the reaction MoO2I2* → MoOI2* + O* on Mo(110) precovered with 10.7 CO per nm², 1.12 nm² cell / optB88-vdW//rev-vdW-DF2 (remark: the same calculation in rev-vdW-DF2 missed its lab check on clean surfaces' barriers; the layer rearranges into a higher form than its reference, and a lower one may exist; the saddle has no imaginary mode on a rigid slab) / activation barrier from the adsorbed reactant 0.74 eV
aminated monoclinic HfO₂(001) slab with 3.8 NH₂ and 3.8 OH per nm², both in bridge sites, Hf atom (bonded to 4 Cl, and to O and N of the surface) of intact adsorbed HfCl4, adsorbed at a surface density of 0.95 × 10¹⁴ per cm² / PBEsol ΔSCF on r2SCAN+rVV10 geometries (remark: not checked against measurements; the surface is metastable, as it has a lower form; less sure for a transition metal in a compound) / core-level Hf 4f7/2 binding-energy shift (relative to Hf bonded to 4 Cl in gaseous HfCl4) -2.71 eV
amorphous In-Ga-Zn oxide (In:Ga:Zn = 1:1:2), O atom (neighbours Ga at 1.89 Å (which has 4 O), Zn at 2.00 Å (4 O), In at 2.10 Å (5 O), Ga at 2.20 Å (3 O); 3.98 Å from the defect) at an O vacancy holding one H (charge 0; as H on metal; the missing O was bonded to 1 In, 1 Ga and 1 Zn; nearest metals In at 2.0 Å, Zn at 2.2 Å, Ga at 2.4 Å, Zn at 3.1 Å and Zn at 3.2 Å) / LAK on r2SCAN geometries (remark: not checked against measurements; a learned potential made the glass; it may ionize in a larger cell; this form is never the stable one in HSE06) / isotropic ¹⁷O hyperfine coupling -62.6 MHz / principal ¹⁷O hyperfine value (smallest in size) -55.4 MHz / principal ¹⁷O hyperfine value (middle in size) -55.5 MHz / principal ¹⁷O hyperfine value (largest in size) -76.7 MHz
P42/nmc tetragonal ZrO₂ containing 6.25% zinc and 6.25% molybdenum on the metal sites, fully relaxed, single Zr₂₈Zn₂Mo₂O₆₄ SQS / DFT-r2SCAN (remark: not checked against measurements; the tetragonal cell is distorted, and is tetragonal only on average) / shortest edge of the pseudocubic cell 5.090 Å / middle edge of the pseudocubic cell 5.108 Å / longest edge of the pseudocubic cell 5.236 Å
(0001)-oriented wurtzite Al₀.₆₇Sc₀.₃₃N between shorted (110)-oriented molybdenum electrodes, 8 cation planes thick, ordered alloy with zigzag chains of the rarer cation, bcc Mo strained to fit the film, abrupt single-domain model, with Al in place of the metal of the electrode's first plane at its top interface, polarized toward the top interface / HSE06 band edges on the r2SCAN+rVV10 line-up (remark: this method missed its lab check; an electrode reconstructed) / electron barrier (interface that the polarization points away from) 1.39 eV / electron barrier (interface that the polarization points toward) 1.72 eV / hole barrier (interface that the polarization points away from) 2.87 eV / hole barrier (interface that the polarization points toward) 2.54 eV
a-InGaO (In:Ga = 1:5), O atom (bonded to 1 In and 2 Ga; 1.74 Å from the defect) at interstitial H (charge -1; as a hydroxyl; nearest metals In at 2.5 Å, Ga at 2.6 Å, Ga at 2.6 Å, In at 3.0 Å and Ga at 3.2 Å) / DFT-r2SCAN (remark: not checked against measurements; a learned potential made the glass; metals trap two of the electrons, and in HSE06 such forms are almost never as stable as charge +1; without the cell's charged background, about 0.2 eV higher per unit of positive charge; with the core hole its sign may differ) / initial-state O 1s binding-energy shift (relative to its element's mean in the defect-free film) 0.18 eV / initial-state O 1s binding-energy shift (relative to the same atom without the defect) -0.09 eV
bare Pd(111) slab, C atom (in C3H9Si; bonded to 3 H and Si; one of 3 alike) of reacted SiHMe3 (split into C3H9Si (on Pd) and H (on Pd)), adsorbed at a surface density of 0.95 × 10¹⁴ per cm² / RPBE ΔSCF on r2SCAN+rVV10 geometries (remark: not checked against measurements; other products may be lower) / core-level C 1s binding-energy shift (relative to C bonded to 3 H and Si in gaseous SiHMe3, after adding the adsorbate-free surface's work function) -1.60 eV
non-crystalline Ta₃N₅, reaction Ta-N + CH3OH → Ta-OCH3 + H-N of one molecule with one Ta-N bond, for one 2.09 Å bond chosen as representative, with 5 N around the Ta under attack and 4 Ta around the leaving N, at 97°, 99° and 148° to the bond / r2SCAN+rVV10 (remark: this method missed its lab check on reaction energies; a learned potential made the glass; other bonds change too; the search is unsure in glasses with a metal; the molecule splits at another bond first; the attacked bond doesn't fully break) / free energy of reaction (each gas at 1 bar, 25 °C) 3.18 eV / free energy of reaction (each gas at 1 bar, 400 °C) 3.98 eV / free energy of reaction (each gas at 1 bar, 900 °C) 5.02 eV
orthorhombic Hf₀.₅Zr₀.₅O₂(100) slab supported on non-crystalline SiO₂, Zr atom (bonded to 6 O at 2.04 to 2.28 Å; 3.8 Å from the defect's centre; 1.4 Å into the orthorhombic Hf0.5Zr0.5O2 from the interface) at an O vacancy with added H (charge +3; 1.4 Å into the amorphous SiO2 from the interface) in a stack / DFT-HSE06 (remark: one small model of the interface; the alloy is an ordered stand-in; includes a wider rearrangement of the stack; atoms move off their sites; the passivant doesn't stay bonded at the defect) / intrinsic-atomic-orbital (IAO) charge of Zr (ground state) 1.66 e
a-InZnO (In:Zn = 1:2), Zn atom (bonded to 4 O; 3.70 Å from the defect) at an O vacancy holding one H (charge +1; as H on metal; the missing O was bonded to 2 In and 2 Zn; nearest metals Zn at 1.9 Å, In at 2.3 Å, Zn at 2.6 Å, In at 2.7 Å and Zn at 3.1 Å) / DFT-r2SCAN (remark: such values missed their lab check; a learned potential made the glass) / quadrupole coupling C_Q of ⁶⁷Zn 15.1 MHz / field-gradient asymmetry η 0.88
orthorhombic Sb2Se3 (space group Pnma), Cl on Se's site, on the 4c site with 3 Sb neighbours at a mean 2.76 Å / DD-RSH-CAM (remark: a lower state may be missing; this method missed its lab check) / highest stable charge 1 e / lowest stable charge -1 e
ZrB₂ (space group No. 191), vacancy-mediated migration of Sb, replacing zirconium, with a zirconium-site vacancy as its partner / optB86b-vdW on r2SCAN geometries (remark: the same calculation in r2SCAN missed its lab check; may not be converged with the cell's size; an upper bound) / activation energy of diffusion at a fixed vacancy concentration 4.29 eV
beta-Ga₂O₃ (space group No. 12), substitutional Li on the Ga site next to substitutional Al on the Ga site, charge +1, spin 3/2, on the Ga site with 4 O at a mean 1.84 Å and the Ga site with 6 O at a mean 2.00 Å, about C1 symmetry, nucleus: O with 2 Ga at 1.89 to 2.01 Å and 1 Li at 1.93 Å, 3.05 Å from the atom with the most spin / r2SCAN on HSE06 geometries (remark: the ground state is unsure; in a test radical the isotropic part was over 25% off the all-electron value) / isotropic ¹⁷O hyperfine coupling a -34.2 MHz / axial ¹⁷O hyperfine coupling b (A∥ = a + 2b) -38.4 MHz
gas-phase dissociative electron attachment e⁻ + MgCp(SiH3) → Mg(SiH3) + Cp⁻ / ωB97M-V//ωB97X-D3(BJ) (remark: not checked against measurements) / thermochemical threshold energy at 0 K 1.89 eV
water attack on cluster-modeled InN (In(NH₂)₂(NH₃)-NHIn(NH₂)₂(NH₃)) with In-N bond rupture in aqueous solution, 3 extra explicit H2O, pure water, hydrolysis reaction / B3LYP-D4/C-PCM (remark: this method missed its lab check; the metal has fewer neighbors than in many solids, so may react far more easily than its film; the metal may hold too few waters; ωB97M-V's barriers on metals are below measured ones; forms with a further bridge, which can be much lower, were left out) / Gibbs energy rise at 25 °C (between the two points that set ωB97M-V's barrier) 43.9 kJ/mol
diamond-cubic Ge (space group No. 227), Fe substitutional, at the measured lattice, charge -2, spin 2, about D2d symmetry, nucleus: Ge with 4 Ge at 2.43 to 2.45 Å, 6.17 Å from the atom with the most spin, mean of 4 alike / DD-PBE0 on HSE06 geometries / net spin on the atom (in its Voronoi cell) 0.010 electrons
2H-WSe2 (P63/mmc) with Cl on 1.56% of the Se sites (5.0×10²⁰ cm⁻³), bulk layered crystal, periodic array of neutral dopants, at the undoped r2SCAN+rVV10 lattice / r2SCAN+rVV10 (remark: not checked against measurements) / mean linear lattice strain if the cell were freed -0.120 % / lattice strain along c if the cell were freed -0.114 % / lattice strain perpendicular to c if the cell were freed -0.123 % / linear lattice strain per dopant density -2.38 Å³ / calculated change in the band gap from the dopants' lattice strain alone -0.004 eV
wurtzite-structure Zn₀.₆₇Mg₀.₃₃O with 2.08% cation-site occupancy by silicon and 2.08% charge-compensating metal-site vacancies, fully relaxed, single Zn₃₀Mg₁₆SiO₄₈ SQS / r2SCAN+rVV10 / effective coordination number of Zn 3.9 / mean bond length of Zn 1.966 Å / effective coordination number of Mg 4.0 / mean bond length of Mg 1.961 Å / effective coordination number of Si 4.0 / mean bond length of Si 1.654 Å
Si(100)-(2×1):Cl with one Cl per dimer atom, etch step Cl2(g) → Cl (on the site's neighbour Si and the site's own Sn) + Cl (on the site's own Sn), with the surface's Si-Sn (the named bond) parted (the first reaction of Cl2 near the Sn-Si back bond of (*Si)2SnCl2; once the site has reacted with 1 Cl2; Sn in place of the reacting Si atom), periodic slab with a lateral area of 1.18 nm² / HSE06-D3(BJ)//r2SCAN+rVV10 (remark: not checked against measurements; includes the strain of a crowded layer) / adsorption energy before reaction (negative if bound) -0.24 eV / reaction energy (from the separated reactants to the product) -2.04 eV
aqueous F⁻ attack on the Si-H bond of Si(SiH₃)F₂-H, a cluster model of silicon, in the presence of NH₄⁺, 1 M pre-complexed etchant, +3 explicit H2O, associative route / ωB97M-V/C-PCM//B3LYP-D4 (remark: this method missed its lab check; the change with temperature is unreliable) / log10 of the Eyring rate per bond in s⁻¹ (80 °C, 1 mol/L of preassociated etchant) -1.3
rutile GeO₂(110) fluorinated to 5.6 terminal F and 5.6 bridging F per nm², etch step *GeF + HCl(g) → *GeF-Cl + H (on 1 O) (HCl splitting its H-Cl bond), periodic slab with a lateral area of 1.07 nm² / HSE06-D3(BJ)//r2SCAN+rVV10 (remark: other bonds change too; sensitive to the slab's thickness) / calculated gap of the thin slab with its surface states (at the transition state) 3.87 eV
AlSb (space group No. 216), recoil event initiated on the aluminum sublattice, single 24.8 eV recoil event, 4 Sb nearest neighbours, 144-atom supercell at 0 K, initial velocity ~3° from [-1-1-1] and 68° from the vector to one of those neighbours, aimed to miss the Sb atom 4.6 Å ahead by 2.3 Å / r2SCAN molecular dynamics / distance of the struck atom from its site (at 406.33 fs) 1.70 Å / distance of the struck atom from its site (at 606.57 fs) 2.73 Å / distance of the struck atom from its site (at 912.96 fs) 2.76 Å / distance of the struck atom from its site (at 1365.85 fs) 2.50 Å
fluorinated anatase TiO2(001), with 4.7 terminal F per nm², recoil ejection of Ti from the surface, kick along the outward normal to the Ti atom, which has 5 Ti-O bonds to the surface and lies 1.67 Å below the highest atom, 1.28 nm² cell at 0 K, one trajectory after a recoil of 15.93 eV, the departing fragment being the kicked atoms with any ligands that hung on them, less any that have broken away / r2SCAN molecular dynamics / kinetic energy of the departing fragment along the normal (at 6.91 fs) 13.37 eV / kinetic energy of the departing fragment along the normal (at 14.71 fs) 10.10 eV / kinetic energy of the departing fragment along the normal (at 22.19 fs) 7.30 eV / kinetic energy of the departing fragment along the normal (at 33.7 fs) 3.35 eV / kinetic energy of the departing fragment along the normal (at 48.89 fs) 2.47 eV / kinetic energy of the departing fragment along the normal (at 65.46 fs) 1.69 eV
the aqueous cleavage of the Zr-O bond of Zr(OH)3-OZr(OH)3 (a cluster model of ZrO2) by HF, 2 further explicit waters, etchant at 1 mol/L, a path on which the metal first binds the new group / ωB97M-V/C-PCM//B3LYP-D4 (remark: this method missed its lab check; the change with temperature is unreliable; the metal has fewer neighbors than in many solids, so may react far more easily than its film; the metal may hold too few waters; ωB97M-V's barriers on metals are below measured ones; forms with a further bridge, which can be much lower, were left out) / log10 of the Eyring rate per bond in s⁻¹ (80 °C, 1 mol/L of etchant) 1.8
the aqueous cleavage of the Y-O bond of Y(OH)2(H2O)-OSi(OH)3 (a cluster model of a silicate of Y) by F⁻, 3 further explicit waters, etchant at 1 mol/L, a path on which the metal first binds the new group / ωB97M-V/C-PCM//B3LYP-D4 (remark: this method missed its lab check; the metal has fewer neighbors than in many solids, so may react far more easily than its film; the metal may hold too few waters; ωB97M-V's barriers on metals are below measured ones; forms with a further bridge, which can be much lower, were left out) / Gibbs energy barrier at 25 °C (largest rise from the reactants or any minimum reached first) 38.1 kJ/mol / log10 of the Eyring rate per bond in s⁻¹ (25 °C, 1 mol/L of etchant) 6.1
low-cristobalite SiO₂(101) carrying 4.9 single (Q³) SiOH groups per 100 Å², reaction O-SiH3* + Me2NNH2 → O-SiH2(NHNMe2)* + H2 (co-reactant's ligand exchange; following O-H* + SiH3(NiPr2) → O-SiH3* + HNiPr2; the grafted Si is bonded to one O of the surface), periodic cell with a 1.63 nm² cross section / transition-state theory on HSE06-D3(BJ)//r2SCAN+rVV10 with a CCSD(T) cluster correction (remark: r2SCAN+rVV10 missed its lab check on barriers) / log10 of the rate constant of crossing the barrier in s⁻¹ (from the adsorbed state, 300 °C) -2.9 / log10 of the rate constant of crossing the barrier in s⁻¹ (from the adsorbed state, 400 °C) -0.8
single C atom inserted into amorphous W₄N, averaged over the simulated samples, no tunneling contribution / RPBE + harmonic transition-state theory on rescaled r2SCAN geometries and vibrations (remark: not checked against measurements; the glass itself settled at a site, which makes this unsure; a cell of the glass isn't fully settled; the settled glass's own saddles weren't calculated, which makes the barrier unsure; a most stable site has a host atom moved to another place, and a lower one may have been missed; for H in metallic glasses such barriers are mostly above the measured ones; a learned potential made the glass; may be off by several orders of magnitude) / log10 of the diffusivity in m²/s (25 °C) -44.7 / log10 of the diffusivity in m²/s (100 °C) -37.1 / log10 of the diffusivity in m²/s (400 °C) -23.5
amorphous In-Ga-Zn oxide (In:Ga:Zn = 2:1:3), O atom (bonded to 1 In and 3 Zn at 1.94 to 2.21 Å), defect-free, quenched sample 7 / HSE06 on r2SCAN geometries (remark: such values missed their lab check; a learned potential made the glass) / quadrupole coupling C_Q of ¹⁷O -2.03 MHz
splitting of the silicon model compound SiH₂(SiH₃)-SiH₃ at the Si-Si bond by the F⁻ anion in water, 2 additional explicit H₂O, etchant at 1 mol L⁻¹, associative reaction path / ωB97M-V/SMD//B3LYP-D4 (remark: this method missed its lab check; rough, as its top isn't a saddle) / Gibbs energy barrier at 25 °C (largest rise from the reactants or any minimum reached first) 80.7 kJ/mol / log10 of the Eyring rate per bond in s⁻¹ (25 °C, 1 mol/L of etchant) -1.3 / log10 of the second-order Eyring rate constant per bond in L mol⁻¹ s⁻¹ (25 °C, dilute limit) -1.3
HfZrO₄ (space group No. 7), O vacancy defect next to substitutional Si on the Hf site, polar orthorhombic phase, Hf and Zr in alternate (001) planes, charge -1, spin 1/2, on the O site with 2 Hf and 1 Zr at a mean 2.11 Å, about C1 symmetry, nucleus: O with 2 Zr at 2.07 to 2.12 Å and 1 Hf at 2.13 Å, 2.77 Å from the atom with the most spin / DD-PBE0 on HSE06 geometries (remark: the sign means little, as η is near 1) / quadrupole coupling eQVzz/h of ¹⁷O -1.30 MHz
a-InZnO (In:Zn = 2:1), In atom (bonded to 5 O; 2.38 Å from the defect) at interstitial H (charge -1; as a hydroxyl; nearest metals In at 2.4 Å, In at 2.7 Å, In at 2.7 Å, In at 3.3 Å and In at 3.4 Å) / LAK on r2SCAN geometries (remark: such values missed their lab check, which had only other elements; a learned potential made the glass; it may ionize in a larger cell; metals trap two of the electrons, and in HSE06 such forms are almost never as stable as charge +1; the sign means little, as η is near 1) / quadrupole coupling C_Q of ¹¹⁵In 253 MHz
monoclinic HfO2(001) on amorphous SiO2, O atom (bonded to 2 Si at 1.62 to 1.65 Å with an angle of 132°; 2.6 Å from the defect's centre; 6.3 Å into the amorphous SiO2 from the interface) at an O vacancy (charge 0; 4.9 Å into the amorphous SiO2 from the interface) in a stack / PBEsol ΔSCF on HSE06 geometries (remark: atoms' shifts narrowly missed their lab check; one small model of the interface; includes this model's interface dipole) / core-level O 1s binding-energy shift (relative to the mean line inside the monoclinic HfO2 without the defect) 1.55 eV / initial-state part of the O 1s shift (relative to the mean line inside the monoclinic HfO2 without the defect) 0.11 eV / final-state (screening) part of the O 1s shift (relative to the mean line inside the monoclinic HfO2 without the defect) 1.44 eV